Simulation summary

According to DFT (PBEsol), a (100)-oriented surface of tetragonal AlSnS2 (I4/mcm, #140) (7.8 Å film) has a work function of 3.88 eV.
According to DFT (r2SCAN), a (0001)-oriented surface of rhombohedral Ti3W4 (R-3m, #166) (6.3 Å film) has a density of states within about 0.2 eV of the Fermi level of 1.307 states/eV per atom.
At the BLYP level, a cadmium atom occupying a zinc lattice site (Cd_Zn) in monoclinic Sr2ZnNSb (P21/m, #11) (1 in 8) (remark: doubtful: it includes the strain energy of another functional's geometry) shows a substitution energy of 0.74 eV.
At the DFT (r2SCAN) level, trigonal Li3SmBi2 (P-3m1, #164) shows a density of states within about 0.2 eV of the Fermi level of 0.896 states/eV per atom, a spin polarisation near the Fermi level of 77.71 % and a largest spin moment on one atom of 5.254 μB.
At the HSE03 level, a (100)-oriented surface of orthorhombic In5Ge (Cmmm, #65) (10.6 Å film) shows a density of states within about 0.2 eV of the Fermi level of 0.319 states/eV per atom.
At the PBEsol+DMFT level, Al substituting for V (site 1 of 2) in TaWV2S8 (Pmm2) (1 in 4) shows a largest lasting moment of a d shell in the paramagnet of 1.083 μB and a largest instantaneous moment of a d shell of 1.972 μB.
According to PET-OMat-S (machine-learned potential), hexagonal BaSr2Au6 (P6/mmm, #191) has a lowest optical phonon at the zone centre (negative if imaginary) of 33.33 cm⁻¹.
According to DFT (PBEsol), Zn substituting for Al (next to 11 Al and 1 Ge) in Al8Ge (I4/mmm) (1 in 24) (remark: doubtful) has a substitution energy of 0.06 eV.
At the hybrid DFT (HSE06) level, a (010)-oriented surface of monoclinic HfNbTi2C4 (Cm, #8) (6.3 Å film) shows a density of states within about 0.2 eV of the Fermi level of 0.362 states/eV per atom.
At the HSE06+D3 level, a 2D form of rhombohedral boron monoselenide (R3m, #160) (2 layers) shows an electron effective mass of 0.29 m_e.
According to hybrid DFT (HSE06), a (100)-oriented surface of monoclinic CASN (P21, #4) (9.8 Å film) has a theoretical smallest direct gap of 3.406 eV. In the lab, bulk CaAlSiN3 (Cmc21) shows an optical gap of 5.3 eV (powder, absorption edge, approximate, diffuse reflection).
At the hybrid DFT (HSE06) level, the (110) surface of Pb2SeTe (Pmn21) (12.6 Å film) shows an electron affinity of 3.85 eV.
According to DFT (PBEsol), triclinic ordered CoSbTe0.25S0.75 (P1, #1) has a volume of 17.5 Å³/atom.
At the DFT (LDA) level, the (110) surface of RuFeP4 (P2/m) (12.2 Å film) shows a work function of 5.21 eV.
At the r2SCAN-L level, a neutral aluminum vacancy (V_Al) in hexagonal Zr5AlSb3 (P63/mcm, #193) (36-atom cell) shows a density of states within about 0.4 eV of the Fermi level of 0.554 states/eV per atom.
At the hybrid DFT (HSE06) level, Hf substituting for Nb (15-fold site) in Nb5AlSn2 (C2/c) (1 in 20) (remark: doubtful: the cells may differ in a second way, such as a distortion that only some of them made, so their differences needn't come from the stated change) shows a density of states within about 0.4 eV of the Fermi level of 0.445 states/eV per atom.
According to r2SCAN+D3(BJ)-ATM, a neutral native sulfur interstitial (S_i) in tetragonal mercury indium sulfide (I41/amd, #141) (28-atom cell) has a net spin moment of the cell of 0.000 μB and a largest spin moment on one atom of 0.000 μB.
According to hybrid DFT (HSE06), a (010)-oriented surface of monoclinic Pd4AuSn (C2/m, #12) (7.9 Å film) has a work function of 4.71 eV.
According to DFT (r2SCAN), a copper atom occupying a nickel lattice site (Cu_Ni) (site 3 of 3) in orthorhombic Ca2IrNi4Sb3 (C222, #21) (1 in 12) has a lattice constant a of 5.940 Å, a lattice constant b of 5.903 Å, a lattice constant c of 10.54 Å, a mean distance from the doped site to its 5 nearest neighbours of 2.569 Å and a change in volume per atom of 0.355 %.
At the DFT (r2SCAN) level, monoclinic ordered Al0.8Ga0.2P0.6As0.4 (Cm, #8) shows a theoretical widest gap near the Fermi level of 1.596 eV and a theoretical gap between filled and empty levels of 1.596 eV.
At the HSE12s level, a (110)-oriented surface of monoclinic Sr6GeN2 (C2/m, #12) (9.5 Å film) shows a work function of 2.43 eV.
According to HSE12, a neutral lanthanum vacancy (V_La) (next to 2 Ir) in orthorhombic La5IrGa2 (Pbam, #55) (32-atom cell) has a density of states within about 0.4 eV of the Fermi level of 0.662 states/eV per atom.
At the hybrid DFT (HSE06) level, a copper atom occupying a magnesium lattice site (Cu_Mg) in cubic Ca4MgAu (F-43m, #216) (1 in 4) shows a density of states within about 0.4 eV of the Fermi level of 0.699 states/eV per atom.
At the MACE-MPA-0 (machine-learned potential) level, tetragonal MgSnSb2 (I-42d, #122) (remark: without LO-TO splitting) shows a highest zone-center phonon of 242 cm-1.
At the PBEsol+DMFT level, a (100)-oriented surface of orthorhombic SrNiAs2 (Cmcm, #63) (8.7 Å film) shows a largest lasting moment of a d shell in the paramagnet of 0.072 μB, a largest instantaneous moment of a d shell of 0.991 μB and a mass enhancement of the quasiparticles of 1.153.
At the DFT (PBEsol) level, a neutral hydrogen interstitial defect (H_i) in rhombohedral BeCd4SSe4 (R3m, #160) (40-atom cell, from the pure elements) shows a formation energy of 1.79 eV.
According to DFT (LDA), a phosphorus atom occupying a selenium lattice site (P_Se) (6-fold site) in trigonal Ca2Al2Se5 (P-3m1, #164) (1 in 20) (remark: doubtful: the moment doesn't fit the electron count, so bands are partly filled on this k-mesh) has a net spin moment of the cell of 0.555 μB and a largest spin moment on one atom of 0.261 μB.
According to DFT (r2SCAN), a (11-20)-oriented surface of hexagonal MoRuGe (P-6m2, #187) (10.5 Å film) has a surface energy of 2.32 J/m2.
According to PET-OMat-S (machine-learned potential), Na substituting for Ca in CaIn2Ge2 (P-3m1) (1 in 6) has a substitution energy of 1.28 eV.
At the PET-OMat-S (machine-learned potential) level, orthorhombic ordered Hg0.25Zn0.75Se (Pmn21, #31) shows a shear modulus (Hill average) of 22.49 GPa, a Young's modulus (Hill average) of 58.87 GPa and a Poisson's ratio (Hill average) of 0.309.
According to DFT (r2SCAN), a neutral beryllium vacancy (V_Be) in zinc-blende beryllium polonide (32-atom cell) has a mean outward shift of the defect site's first shell of neighbours of -0.085 Å and a largest shift of a host atom of 0.085 Å.
At the DFT (PBEsol) level, a neutral yttrium vacancy (V_Y) (5-fold site) in monoclinic Y2FeC2 (C2/m, #12) (30-atom cell, from the pure elements) shows a formation energy of 4.49 eV.